Computed values

crystal, symmetry, system, method, "activation energy for oxygen migration in all three dimensions by the vacancy mechanism, from a machine-learned interatomic potential [eV]"
Sr2AlVO6, Fm-3m, "ion: O, by: vacancy, directions: 3", a learned potential (on structures that it relaxed and DFT didn't), 0.58
h-MgO, "P63/mmc, no. 194", "ion: O, by: vacancy, directions: 3", a learned potential (on structures that it relaxed and DFT didn't), 1.72
rhombohedral SmY3Ti4O14, "R-3m, no. 166", "ion: O, by: vacancy, directions: 3", a learned potential (on structures that it relaxed and DFT didn't), 0.57
cubic BaSnO3, -, "ion: O, by: vacancy, directions: 3", a learned potential (on structures that it relaxed and DFT didn't), 0.93
alpha-quartz GeO2, "P3121, no. 152", "ion: O, by: vacancy, directions: 3", a learned potential (on structures that it relaxed and DFT didn't), 2.49
cubic Ba4Cu3ScO9, "Pm-3n, no. 223", "ion: O, by: vacancy, directions: 3", a learned potential (on structures that it relaxed and DFT didn't), 2.40
cubic ZnO, "Pm-3n, no. 223", "ion: O, by: vacancy, directions: 3", a learned potential (on structures that it relaxed and DFT didn't), 1.42
cubic La2Zr2O7, "Fd-3m, no. 227", "ion: O, by: vacancy, directions: 3", a learned potential (on structures that it relaxed and DFT didn't), 0.70